Simulation summary

C20H12Cl2N2 [P-1] by r2SCAN+rVV10 => theoretical electronic band gap 2.60 eV
titanium tin oxide TiSn2O6 [P42/mnm] by GW (G0W0@r2SCAN) => theoretical electronic band gap 3.94 eV
C18H17N3O2 [P-1] by r2SCAN+rVV10 => theoretical electronic band gap 2.28 eV
Sr2Eu(BO3)2 [C2/m] by HSE06 => theoretical electronic band gap 1.30 eV
Na4PoSe [P4/mmm] by r2SCAN+rVV10 => theoretical electronic band gap 1.84 eV
ordered Rb0.5K0.5FeSe2 [C2] by HSE06 => theoretical electronic band gap 2.00 eV
Ba2SmInTe5 [Cmc21] by HSE06 (remark: 4f levels left out) => theoretical electronic band gap 1.35 eV
C6H14CuN2O5 [C2/c] by r2SCAN+rVV10 => theoretical electronic band gap 1.91 eV